Calculated properties

formula	space group	case	method	remark	result
Pt2B	Pnnm, No. 58	under 8 GPa pressure	r2SCAN	-	a 4.216 Å; cell length b 5.572 Å; c-axis length 3.252 Å; ρ 17.43 g/cm^3; ⟨dNN⟩ 2.141 Å; minimum first-shell distance around Pt 2.141 Å
CuAgCdGeSe2Te2	P1	+2% uniaxial strain along [010], other dimensions held	HSE06	-	computed Eg (direct) 0.604 eV
titanium(IV) sulfide	-	2D form, biaxially strained in plane by +1%	r2SCAN	without LO-TO splitting	highest phonon wavenumber at q = 0 (without LO–TO splitting) 385 cm-1
TiCoIrAl	P4222, No. 93	cell parameters taken from TiCoNiAl	HSE06	-	magnetic moment per atom 0.25 Bohr magnetons per atom